Formula	Symmetry	Case	Theory	Result
antifluorite Mg2Sn	Fm-3m	-	r²SCAN	lowest zone-center optical phonon frequency (negative if imaginary) 194.3 cm^-1
Co3Ni2Si10	C2/m	-	PET-OMat-S (machine-learned potential)	lowest zone-center optical phonon frequency (negative if imaginary) 155.4 cm^-1
MgHgS2	R3m	-	PBE	lowest zone-center optical phonon frequency (negative if imaginary) 47.32 cm^-1
In2Ga3PAs4	R3m	-	PBE+D3	lowest zone-center optical phonon frequency (negative if imaginary) 37.71 cm^-1
Cd4HgSe5	I-4m2	-	PBEsol	lowest zone-center optical phonon frequency (negative if imaginary) 23.24 cm^-1
InGa3Sb4	P3m1	-	PBE	lowest zone-center optical phonon frequency (negative if imaginary) 46.97 cm^-1
CdZnS2	P3m1	+2% strain along [0001], no Poisson relaxation	PBEsol	lowest zone-center optical phonon frequency (negative if imaginary) 53.35 cm^-1
BiSbTe3	-	nanosheet, ε_biax = +3% in plane	LDA	lowest zone-center optical phonon frequency (negative if imaginary) 41.64 cm^-1
CdHg2Zn3Se6	Cm	-	Stillinger-Weber (force field)	lowest zone-center optical phonon frequency (negative if imaginary) 44.83 cm^-1
Ni6BGa2	P-62m	-	MACE-MPA-0 (machine-learned potential)	lowest zone-center optical phonon frequency (negative if imaginary) 88.09 cm^-1
perovskite Ti3AlN	-	+3% axial strain in the [110] direction	PBEsol	lowest zone-center optical phonon frequency (negative if imaginary) 176.5 cm^-1
Hf2SnSiO8	I-4m2	-	PBEsol	lowest zone-center optical phonon frequency (negative if imaginary) 48.01 cm^-1; ⟨ε∞⟩ 4.343; isotropically averaged refractive index n(λ → ∞) 2.084; birefringence Δn (ne − no) 0.131